Calculated properties

RbBaCl3 (R-3)
functional: PET-OMat-S (machine-learned potential)
lowest zone-center optical phonon frequency (negative if imaginary): 49.16 cm⁻¹

MgHg7S5Se3 (P3m1)
functional: HSE06
remark: doubtful: it includes the strain energy of another functional's geometry
heat of formation: -0.39 eV atom⁻¹

orthorhombic Cd2Pb3Sn3S8 (Pmm2, No. 25), +1.5% uniaxial strain along [100]
functional: r2SCAN
lattice parameter a: 4.147 Å
length of lattice vector b: 11.59 Å
c: 8.169 Å
mass per unit volume: 6.172 g/cc
mean nearest-neighbour distance: 2.816 Å
min. Sn–1NN distance: 2.790 Å

Li2SnTe3 (Cm), Cm order
functional: r2SCAN
heat of formation: -0.62 eV atom⁻¹